Calculated properties

reaction MoCp(CO)2(NO)* → Mo(CO)2(NO)* + (Cp)* on Mo(321) precovered with 10.8 H per nm², surface cell area 1.67 nm² by RPBE//rev-vdW-DF2 (remark: the barrier may be far too high, as the path may not begin at the reactant's lowest pose; only an estimate, as no saddle converged) → energy of the transition state relative to the gas-phase reactant 1.20 eV
elementary step Ru(CH₂CHCHCH₂)(CO)₃* → Ru(CH₂CHCHCH)(CO)₃* + H* on NH-covered Ru(0001) with 7.5 preadsorbed NH per nm², surface cell area 1.59 nm² by r²SCAN+rVV10//rev-vdW-DF2 (remark: the same calculation in rev-vdW-DF2 missed its lab check on clean surfaces' barriers; the layer has a lower arrangement that the search missed) → energy of the transition state relative to the gas-phase reactant -3.02 eV